Crystal	Space group	System	Method	Remark	Result
zinc-blende gallium(III) arsenide	-	Be–O complex (Be_Ga–O_As), charge -1, spin 1/2, about Cs symmetry, nucleus: O with 1 Be at 1.62 Å and 2 Ga at 2.02 Å, part of the defect, 3.08 Å from the atom with the most spin	r2SCAN on HSE06 geometries	this charge is never the stable one	e²qQ/h for ¹⁷O 5.80 MHz; integrated spin magnetization in the atom's Voronoi volume 0.082 electrons
Pd substituted for one Ta atom 0.9 Å beneath the N-terminated (10-11) surface of ε-TaN	-	-	BEEF-vdW on rescaled rev-vdW-DF2 geometries	the same calculation in rev-vdW-DF2 missed its lab check on pure metals; a host atom moved far off its site	formation energy of substitutional Pd on the Ta site (referenced to the elemental solids) 1.77 eV; energy of the impurity at this site relative to the same kind of site 3.3 Å deep (negative means more stable here) -1.79 eV
ruthenium metal (Ru)	P6_3/mmc	complex of an interstitial C atom and a substitutional S_Ru defect, 96-site supercell, pair distance 1.77 Å, no shared host neighbors, C coordinated to 4 Ru	r²SCAN	-	off-centre shift of sulfur relative to its lattice site 0.62 Å
the gas-phase dissociative electron attachment e⁻ + RhCp(OH2) → Rh(OH2)⁻ (as loosely held pieces) + Cp	-	-	CCSD(T)//ωB97X-D3(BJ)	not checked against measurements	thermochemical threshold at 0 K 2.44 eV